According to ωB97M-V//ωB97X-D3(BJ), gaseous GaMe2(CH2tBu) (name: dimethyl(neopentyl)gallium) (remark: not checked against measurements; the ion is at best metastable) has an adiabatic electron affinity of -0.11 eV and an anion vertical detachment energy of 0.73 eV.
According to ωB97M-V//ωB97X-D3(BJ), gaseous SiMeCl2 (name: dichloro(methyl)silicon) has an adiabatic electron affinity of 2.29 eV.
According to ωB97M-V//ωB97X-D3(BJ), gaseous ZrClBr2 (name: dibromochlorozirconium) (remark: not checked against measurements; a ground state's spin is unsure) has an adiabatic electron affinity of 1.50 eV and an anion vertical detachment energy of 1.76 eV.
According to PBE0-D3(BJ)//ωB97X-D3(BJ), gaseous OCH2CF3 (name: 2,2,2-trifluoroethoxyl radical) (remark: this method's mean absolute error is over its lab check's limit) has an adiabatic electron affinity of 2.33 eV.
At the ωB97M-V//ωB97X-D3(BJ) level, gaseous HfCl2(NSi2H6) (name: dichloro(disilylamido)hafnium) (remark: not checked against measurements) shows an adiabatic electron affinity of 1.36 eV.
At the CCSD(T)//ωB97X-D3(BJ) level, gaseous IrO4 (name: iridium tetroxide) (remark: not checked against measurements) shows an adiabatic electron affinity of 3.20 eV.
According to ωB97M-V//ωB97X-D3(BJ), gaseous FeH(CO)3 (name: tricarbonylhydridoiron) (remark: not checked against measurements; the double hybrid and the other functionals disagree; a ground state's spin is unsure) has an adiabatic electron affinity of 1.53 eV.
According to ωB97M-V//ωB97X-D3(BJ), gaseous GaMe3(OH2) (name: aquatrimethylgallium) (remark: not checked against measurements; the ion is at best metastable; a dipole-bound anion wouldn't show in this basis) has an adiabatic electron affinity (the anion is in loosely held pieces) of -0.21 eV.
According to ωB97M-V//ωB97X-D3(BJ), gaseous CH3CHN (remark: not checked against measurements) has an adiabatic electron affinity of 0.57 eV.
According to ωB97M-V//ωB97X-D3(BJ), gaseous CHF2CH2CF2 (remark: not checked against measurements) has an adiabatic electron affinity of 1.31 eV.
At the ωB97M-V//ωB97X-D3(BJ) level, gaseous GeMe2(NSi2H6) (name: (disilylamido)dimethylgermanium) (remark: not checked against measurements) shows an adiabatic electron affinity of 1.95 eV.
According to PBE0-D3(BJ)//ωB97X-D3(BJ), gaseous BF2I (name: difluoroiodoborane) (remark: not checked against measurements) has an adiabatic electron affinity of 0.41 eV and an anion vertical detachment energy of 2.03 eV.
According to PBE0-D3(BJ)//ωB97X-D3(BJ), gaseous Si(iBu)Cl3 (name: trichloro(isobutyl)silane) (remark: this method's mean absolute error is over its lab check's limit) has an adiabatic electron affinity of 0.40 eV.
At the B2GP-PLYP-D3(BJ)//ωB97X-D3(BJ) level, gaseous SiCl3I (name: trichloroiodosilane) (remark: not checked against measurements) shows an adiabatic electron affinity of 1.14 eV and an anion vertical detachment energy of 2.71 eV.
According to PBE0-D3(BJ)//ωB97X-D3(BJ), gaseous Rh(MeCp)2 (name: bis(methylcyclopentadienyl)rhodium) (remark: not checked against measurements; a ground state's spin is unsure) has an adiabatic electron affinity of 0.09 eV and an anion vertical detachment energy of 0.83 eV.
At the ωB97M-V//ωB97X-D3(BJ) level, gaseous SiH3(OCH2CF3) (name: (2,2,2-trifluoroethoxy)silane) (remark: not checked against measurements; the ion is at best metastable) shows an adiabatic electron affinity of -0.70 eV and an anion vertical detachment energy of 1.11 eV.
According to ωB97M-V//ωB97X-D3(BJ), gaseous YCl2(C2H4) (name: dichloro(ethylene)yttrium) (remark: not checked against measurements) has an adiabatic electron affinity of 1.82 eV.
According to PBE0-D3(BJ)//ωB97X-D3(BJ), gaseous Si(nBu)F2 (name: butyldifluorosilicon) (remark: this method's mean absolute error is over its lab check's limit) has an adiabatic electron affinity of 1.48 eV.
At the ωB97M-V//ωB97X-D3(BJ) level, gaseous Ti(vinyl)(OMe)2 (name: dimethoxo(vinyl)titanium) (remark: not checked against measurements; a ground state's spin is unsure) shows an adiabatic electron affinity of 0.38 eV.
At the ωB97M-V//ωB97X-D3(BJ) level, gaseous SnMe3(NSi2H6) (name: (disilylamido)trimethyltin) (remark: not checked against measurements; the ion is at best metastable) shows an adiabatic electron affinity of -0.02 eV and an anion vertical detachment energy of 1.83 eV.
According to ωB97M-V//ωB97X-D3(BJ), gaseous MoCl2(NCMe)2 (name: bis(acetonitrile)dichloromolybdenum) (remark: not checked against measurements; far from the other functionals; a ground state's spin is unsure; the ion is at best metastable) has an adiabatic electron affinity of 0.13 eV.
According to CCSD(T)//ωB97X-D3(BJ), gaseous Si(CF3)F2 (name: difluoro(trifluoromethyl)silicon) has an adiabatic electron affinity of 2.74 eV.
At the ωB97M-V//ωB97X-D3(BJ) level, gaseous Mo(CO)3(OH2) (name: aquatricarbonylmolybdenum) (remark: not checked against measurements) shows an adiabatic electron affinity of 0.75 eV.
At the CCSD(T)//ωB97X-D3(BJ) level, gaseous C2F3Br (name: bromotrifluoroethylene) (remark: not checked against measurements) shows an adiabatic electron affinity of 0.61 eV and an anion vertical detachment energy of 2.73 eV.
At the ωB97M-V//ωB97X-D3(BJ) level, gaseous FeI(CO) (name: carbonyliodoiron) (remark: not checked against measurements; spin-contaminated) shows an adiabatic electron affinity of 1.47 eV.
At the B2GP-PLYP-D3(BJ)//ωB97X-D3(BJ) level, gaseous ZrCl(OH)3 (name: chlorotrihydroxozirconium) (remark: not checked against measurements; the ion is at best metastable; a dipole-bound anion wouldn't show in this basis) shows an adiabatic electron affinity of -0.07 eV.
At the r²SCAN-D4//ωB97X-D3(BJ) level, gaseous BCl2(OMe) (name: dichloro(methoxy)borane) (remark: not checked against measurements; the ion is at best metastable) shows an adiabatic electron affinity of -0.11 eV and an anion vertical detachment energy of 1.72 eV.
At the CCSD(T)//ωB97X-D3(BJ) level, gaseous NFCl (name: chlorofluoronitrogen) (remark: not checked against measurements; a ground state's spin is unsure) shows an adiabatic electron affinity (the anion is in loosely held pieces) of 1.69 eV and an anion vertical detachment energy (the anion is in loosely held pieces) of 3.56 eV.
At the B2GP-PLYP-D3(BJ)//ωB97X-D3(BJ) level, gaseous Ir(thd) (name: (2,2,6,6-tetramethyl-3,5-heptanedionato)iridium) (remark: not checked against measurements; a ground state's spin is unsure; spin-contaminated) shows an adiabatic electron affinity of 0.59 eV.
According to CCSD(T)//ωB97X-D3(BJ), gaseous SeOCl2 (name: dichlorooxoselenium) has an adiabatic electron affinity of 2.72 eV.
At the PBE0-D3(BJ)//ωB97X-D3(BJ) level, gaseous Co(O)H2 (name: dihydridooxocobalt) (remark: not checked against measurements; a species has a lower, rearranged form; a ground state's spin is unsure; the neutral has a lower form) shows an adiabatic electron affinity of 2.59 eV.
According to ωB97M-V//ωB97X-D3(BJ), gaseous SiH(NMe2) (name: (dimethylamido)hydridosilicon) (remark: not checked against measurements; more diffuse functions might bind the anion more; the ion is at best metastable) has an adiabatic electron affinity of -0.02 eV and an anion vertical detachment energy of 0.14 eV.